Computed values

At the RPBE//r²SCAN+rVV10 level, the etch step (*O)2SiF2 + CF3(g) → (*O)SiF2• + *OCF3 (CF3• breaking the Si-O back bond, from the O side; once the site has reacted with 1 HF) on α-cristobalite SiO$_{2}$(101) slab terminated with F at an areal density of 4.9 nm⁻² (1.63 nm² surface cell) (remark: not checked against measurements) shows an adsorption energy E$_{ads}$ before reaction (negative = exothermic) of 0.19 eV and an energy change on forming the product from the separated reactants at the most favourable site identified of 2.11 eV.
At the ωB97M-V//r²SCAN+rVV10 with a CCSD(T) cluster correction level, the reaction GeH3SiH3(g) + H* → SiH3* + GeH4(g) (exchange with a surface group; the two bonds swap partners) at a surface Ge atom on H-covered Ge(111) (1.25 nm² cell) (remark: not checked against measurements) shows an E$_{ads}$ before reaction (negative = bound) of -0.27 eV, a reaction energy after desorption of the gaseous product, relative to the separated reactants of -0.31 eV, a reaction energy to the adsorbed product state, referenced to the separated reactants, before desorption of -0.51 eV and a desorption energy of the gaseous product of 0.20 eV.
According to RPBE//r²SCAN+rVV10, the etch step NF3(g) → 3 F (each on 1 Si) + N (on 1 N), with the surface's Si-N parted, and Si-N and Si-N formed (NF3 breaking its N-F bond) on bare β-Si3N4(0001) (1.50 nm² cell) (remark: not checked against measurements; the surface is metastable, as it has a lower form) has an adsorption energy E$_{ads}$ before reaction (negative = exothermic) of 0.13 eV and a reaction energy from separated reactants to product of -11.79 eV.